Computed values

* HfZrO4 (space group Pc), La on Zr's site next to Ta on Hf's site, polar orthorhombic phase, Hf and Zr in alternate (001) planes, charge -1, spin 1/2, about C1 symmetry, nucleus: Ta with 7 O at 1.93 to 2.30 Å, part of the defect and with the most spin: DD-PBE0 on HSE06 geometries (remark: transition-metal guests' couplings missed their lab check; the orbital term is left out, and may be large; the isotropic part lacks core polarization) ¹⁸¹Ta anisotropic hyperfine parameter b (A∥ = a + 2b) -73.1 MHz
* zinc-blende GaP (space group F-43m), Ta on Ga's site, charge 0, spin 1, about Td symmetry, nucleus: Ta with 4 P at 2.42 to 2.43 Å, part of the defect and with the most spin: r²SCAN on HSE06 geometries (remark: transition-metal guests' couplings missed their lab check; the orbital term is left out, and may be large; the isotropic part lacks core polarization; in a test radical the isotropic part was over 25% off the all-electron value) ¹⁸¹Ta anisotropic hyperfine parameter b (A∥ = a + 2b) 0.00 MHz
* monoclinic zirconia (space group P2₁/c), Ta_Zr–La_Zr complex, charge +1, spin 1/2, about C1 symmetry, nucleus: Ta with 7 O at 1.90 to 2.33 Å, part of the defect, 2.12 Å from the atom with the most spin: DD-PBE0 on HSE06 geometries (remark: transition-metal guests' couplings missed their lab check; a lower, rearranged state exists; the isotropic part lacks core polarization) ¹⁸¹Ta anisotropic hyperfine parameter b (A∥ = a + 2b) 2.72 MHz
* monoclinic hafnium oxide, Ta_Hf–Al_Hf complex, charge -1, spin 1/2, about C1 symmetry, nucleus: Ta with 7 O at 2.02 to 2.23 Å, part of the defect and with the most spin: HSE06 (remark: transition-metal guests' couplings missed their lab check; the orbital term is left out, and may be large; the isotropic part lacks core polarization; in a test radical the isotropic part was over 25% off the all-electron value) ¹⁸¹Ta anisotropic hyperfine parameter b (A∥ = a + 2b) 77.5 MHz